Within r²SCAN, Cd2Hg2S3Se (Pmm2, orthorhombic) is found to have a lowest optical phonon at the zone centre (negative if imaginary) of 21.56 cm⁻¹, a mean lattice thermal conductivity at 300 K of 1.198 W/(m K) and a mean lattice thermal conductivity at 300 K with a single isotope of each element of 1.206 W/(m K).
Within PBEsol, GaIn3As2PSb (Pm, monoclinic) is found to have a transverse speed of sound in a polycrystal of 2.224 km/s and an elastic Debye temperature of 244.4 K.
Ti3MoSi2 (Fmm2) (-1% uniaxial strain along [010]) was studied in LDA, where its density of states within about 0.2 eV of the Fermi level equals 0.725 states/eV per atom, its energy relative to the unstrained cell equals 1.329 meV/atom and its uniaxial stress, positive in tension equals -3.021 GPa.
Within PBEsol, K2H6GeO6 (R-3, rhombohedral) (remark: doubtful) is found to have a lattice constant c of 11.66 Å.
Au3CuAg2 (C2/m) (-1.5% uniaxial strain along [010]) was studied in WC, where its density of states within about 0.2 eV of the Fermi level equals 0.260 states/eV per atom.
Within SG4, Zn3CdSb4P4 (P1, triclinic) is found to have an energy of mixing from CdSbP and ZnSbP in the C2 structure of 7.475 meV/atom.
Within Hartree-Fock, orthorhombic CsSnBr3 (Pnma) is found to have a volume of 45.0 Å³ per atom.
Within HSE06, SnSi2Ge3 (Imm2, orthorhombic) is found to have an energy of formation of 0.05 eV per atom.
Si5C3 (R3m, rhombohedral) (uniaxial strain ∥ [0001]: -2%) was studied in PBEsol, where its density of states within about 0.2 eV of the Fermi level equals 0.171 states/eV per atom, its energy relative to the unstrained cell equals 3.927 meV/atom and its uniaxial stress, positive in tension equals -4.217 GPa.
LiHg2BSe4 (I-4) (+3% biaxial strain in the (001) plane) was studied in r²SCAN (remark: doubtful), where its static permittivity equals 19.8.
Within r²SCAN, Sr2Cu3Sn (R-3m, rhombohedral) is found to have an energy of formation of -0.10 eV per atom.
Within HSE06, NbAgCu4 (F-43m, cubic) (at the lattice parameters of NbRuCu4) is found to have a computed band gap of 0.00 eV.